First-principles data

We ran DFT-r2SCAN on RhGe2 (#140) and found that its ε2 at 0.5 eV excluding the intraband (Drude) term is 34, its ε2 at 0.75 eV excluding the intraband (Drude) term is 24, its ε2 at 1 eV excluding the intraband (Drude) term is 23, its ε2 at 1.25 eV excluding the intraband (Drude) term is 23, its ε2 at 1.5 eV excluding the intraband (Drude) term is 25 and its ε2 at 2 eV excluding the intraband (Drude) term is 20. When Rb2Au3Tl (Pmma) is calculated with DFT-HSE06, the calculated energy band gap is 0.00 eV. When Ti3Se2S4 (#156) is calculated with r²SCAN+rVV10, the CIELAB lightness is 69, the CIE a* is -1, the color parameter b* is 18 and the chroma C* is 18. When Bi3La6Sb2Se (#12) is calculated with r²SCAN+rVV10, the La 5d electron count per atom (filled states) is 2.0, the La 4f electron count per atom (filled states) is 0.2, the centroid of the occupied La 4f PDOS (EF = 0) is -1.73 eV, the Bi 6s electron count per atom (filled states) is 1.6, the centroid of the occupied Bi 6s PDOS (EF = 0) is -10.63 eV and the Bi 6p electron count per atom (filled states) is 3.7. When Sr2Cu(OH)6 (P21/c) is calculated with r²SCAN+U, the E_f is -1.71 eV/atom. When Al4Pt2Mn (#166) is calculated with DFT-r2SCAN, the K0 is 150 GPa. We ran DFT-r2SCAN on Al7IrY2Ge4 (#113) and found that its shortest Al–Ge distance is 2.47 Å, its shortest Ir–Al distance is 2.49 Å and its shortest Y–Ge distance is 3.08 Å. When IrScLiSb (#216) is calculated with DFT-HSE06, the calculated direct band gap is 1.54 eV, the calculated E_gap with SO coupling is 1.39 eV and the calculated direct band gap with SOC is 1.42 eV. We ran DFT-r2SCAN on LaY3Co8P8 (P4/mmm) and found that its K0 is 143 GPa. When C8H2Mn2O6 (R-3) is calculated with r²SCAN+rVV10, the magnetic moment is 0.00 μB/atom. We ran DFT-r2SCAN on Zn3Au (#194) and found that its wavelength of the reflectance dip is 720 nm and its dip reflectivity R_dip is 57 %. We ran DFT-r2SCAN on SrNbO2N (Ima2) and found that its absolute value of the nuclear quadrupole coupling constant of niobium is 57.2 MHz, its highest zero-field quadrupole resonance frequency of the Nb nuclei is 9.54 MHz, its electric field gradient (EFG) Vzz at nitrogen nuclei is -3.08 ×10²¹ V/m², its asymmetry parameter η of the N EFG tensor is 0.25, its absolute value of the nuclear quadrupole coupling constant of nitrogen is 1.52 MHz and its highest zero-field quadrupole resonance frequency of the N nuclei is 1.24 MHz. When PuTl2I2Br4 (#71) is calculated with r²SCAN+rVV10, the separation of the two highest valence bands in the VBM spin channel is 0.02 eV. When WVLi2O6 (#1) is calculated with r²SCAN+U, the V 3d electron count per atom (filled states) is 2.9, the VBM-referenced center of mass of the occupied V 3d partial DOS is -3.75 eV, the W 5d electron count per atom (filled states) is 3.0, the VBM-referenced center of mass of the occupied W 5d partial DOS is -5.78 eV, the O 2p electron count per atom (filled states) is 4.9 and the VBM-referenced center of mass of the occupied O 2p partial DOS is -3.95 eV. When SmK3F6 (#14) is calculated with r²SCAN shifted to the HSE06 gap (remark: 4f levels left out), the direct absorption edge (α = 1 μm⁻¹) is 8.67 eV, the calculated excess of the optical onset over the energy gap is 0.05 eV, the direct absorption edge (α = 10 μm⁻¹) is 9.47 eV, the α_direct at λ = 589 nm is 0.00 per μm and the ideal PCE at 0.5 μm absorber thickness (direct transitions only) is 0.0 %. When CdCuCsS2 (#67) is calculated with r²SCAN+rVV10, the electric field gradient (EFG) Vzz at cesium nuclei is 4.70 ×10²¹ V/m², the asymmetry parameter η of the Cs EFG tensor is 0.24, the absolute value of the nuclear quadrupole coupling constant of cesium is 0.389 MHz, the highest zero-field quadrupole resonance frequency of the Cs nuclei is 0.083 MHz, the electric field gradient (EFG) Vzz at copper nuclei is -11.3 ×10²¹ V/m² and the asymmetry parameter η of the Cu EFG tensor is 0.32. When Bi2AcNa3S6 (#12) is calculated with r²SCAN shifted to the HSE06 gap with spin–orbit coupling, the RI (λ = 589 nm, ⊥ ab plane) is 2.91, the n (E ∥ b, λ = 589 nm) is 3.19 and the index of refraction for a-polarized light (589 nm) is 3.19. We ran DFT-r2SCAN on hexagonal rubidium zinc fluoride (#194) and found that its Rb 4p electron count per atom (filled states) is 6.0, its VBM-referenced center of mass of the occupied Rb 4p partial DOS is -7.60 eV, its Zn 3d electron count per atom (filled states) is 10, its VBM-referenced center of mass of the occupied Zn 3d partial DOS is -3.09 eV, its F 2p electron count per atom (filled states) is 5.8 and its VBM-referenced center of mass of the occupied F 2p partial DOS is -2.29 eV. We ran DFT-r2SCAN on ZnY3 (#71) and found that its unscreened Drude plasma energy is 2.89 eV, its smallest principal value of unscreened ħω_p is 2.50 eV, its energy of the lowest-lying plasmon is 12.16 eV, its solar absorptance of an opaque sample is 44 %, its T_lum (film thickness 10 nm) is 27 % and its width of the energy range where the principal components of Re ε differ in sign is 0.00 eV. When BaLa2Ti3O10 (P21/m) is calculated with DFT-r2SCAN, the shortest Ti–O distance is 1.75 Å, the shortest La–O distance is 2.42 Å and the shortest Ba–O distance is 2.68 Å. We ran DFT-r2SCAN on Sr2CaPt4Zn3 (P-4m2) and found that its unscreened Drude plasma energy is 3.77 eV, its smallest principal value of unscreened ħω_p is 3.69 eV, its energy of the lowest-lying plasmon is 10.94 eV, its plasmonic quality factor −ε1/ε2 at 633 nm is 0.21, its solar absorptance of an opaque sample is 42 % and its T_lum (film thickness 10 nm) is 34 %. When filled skutterudite Os4CeAs12 is calculated with DFT-r2SCAN, the K0 is 145 GPa. We ran DFT-r2SCAN on aluminum vanadate (#13) and found that its valence-band separation Ev1 − Ev2 is 0.14 eV. When SnIn2Mg (#123) is calculated with DFT-r2SCAN, the absorption cross section per unit volume of a small sphere in water from 400 to 700 nm is 5.1 μm²/μm³ and the absorption cross section per unit volume of a small sphere in water from 700 to 1350 nm is 1.3 μm²/μm³.